AlMe2Cl adsorbed on α-cristobalite SiO2(101) with 4.9 F per nm², non-dissociative adsorption, θ = 0.61 nm⁻² by ωB97M-V//r²SCAN+rVV10 (remark: not checked against measurements) → adsorption energy referenced to ½ [Me2AlCl]2 0.04 eV
one He atom on free-standing monolayer 1T-HfS2 with one S vacancy in the upper face by rev-vdW-DF2 on r²SCAN+rVV10 geometries (remark: r2SCAN+rVV10 missed its lab check on the few such cases measured) → adsorption energy (in its physisorption well on the upper side, negative if bound) -0.027 eV
AlCl3 adsorbate on the clean (0001) surface of titanium, non-dissociative adsorption, θ = 0.84 nm⁻² by r²SCAN+rVV10 (remark: this method missed its lab check; may include a change of the slab's magnetic state; the slab's magnetism is unchecked; the slab's magnetism is probably much exaggerated; at best metastable, as a reacted form is lower in r2SCAN+rVV10) → adsorption energy E_ads, with ½ E(Al2Cl6) as the adsorbate reference -2.46 eV
AlMe2Cl adsorbed on GaN(10-10), with one OH on each top Ga and one H on each top N, coverage 1.01 per nm², intact by rev-vdW-DF2//r²SCAN+rVV10 (remark: not checked against measurements) → adsorption energy referenced to ½ [Me2AlCl]2 -1.05 eV